Calculated properties

DFT-LDA predicts that GaBAsP (space group R3m, no. 160) (+0.75% uniaxial deformation along [11̄00]) has a lowest optical-branch frequency at the BZ center (negative for an imaginary mode) of 100.2 cm-1.
GGA-PBEsol gives TaW₂ intermetallic (space group Fmmm, no. 69) a lowest optical-branch frequency at the BZ center (negative for an imaginary mode) of 119.9 cm-1.
GGA-PBEsol predicts that ordered Si₀.₅Ge₀.₅ (space group P2₁/m, no. 11) (+1% (001) biaxial strain) has a lowest optical-branch frequency at the BZ center (negative for an imaginary mode) of 79.64 cm-1.
GGA-PBE gives a free-standing 2D crystal of HfSTe (biaxially strained in plane by +1%) a lowest optical-branch frequency at the BZ center (negative for an imaginary mode) of 84.53 cm-1.
SevenNet-0 (machine-learned potential) predicts that ordered HgS₀.₅Se₀.₅ (space group Cm, no. 8) has a lowest optical-branch frequency at the BZ center (negative for an imaginary mode) of 17.13 cm-1.
GGA-PBEsol gives HLuO₂ (space group Pmn2₁, no. 31) a lowest optical-branch frequency at the BZ center (negative for an imaginary mode) of 82.56 cm-1, a mean electronic dielectric constant ε∞ of 3.813 and a n_avg (long-wavelength limit, mean over directions) of 1.953.
PET-OMat-S (machine-learned potential) gives HfZrS4 (space group P21/m) a lowest optical-branch frequency at the BZ center (negative for an imaginary mode) of 57.01 cm-1.
SevenNet-l3i5 (machine-learned potential) gives InScSe3 (space group R-3c) a lowest optical-branch frequency at the BZ center (negative for an imaginary mode) of -53.41 cm-1.